compound & space group & case & theory & result \\
\hline
HfZr$_3$S$_2$Se$_4$Te$_2$ & No. 8 & - & r²SCAN+D3(BJ) & average nearest-neighbor distance around Zr (CN = 6) 2.703 angstrom; average nearest-neighbor distance around Hf (CN = 6) 2.716 angstrom \\
MgZrTiO$_5$ & No. 36 & - & hybrid DFT (HSE06) & average nearest-neighbor distance around Zr (CN = 6) 2.088 angstrom \\
K$_3$HfZr$_2$Te$_6$ & No. 8 & - & DFT (r2SCAN) & average nearest-neighbor distance around Zr (CN = 6) 2.959 angstrom; average nearest-neighbor distance around Hf (CN = 6) 2.925 angstrom \\
HfZrSn$_2$O$_8$ & No. 71 & - & DFT (r2SCAN) & average nearest-neighbor distance around Zr (CN = 6) 2.098 angstrom \\
ZrSnO$_4$ & No. 65 & 1 + 1 superlattice & DFT (r2SCAN) & average nearest-neighbor distance around Zr (CN = 6) 2.098 angstrom \\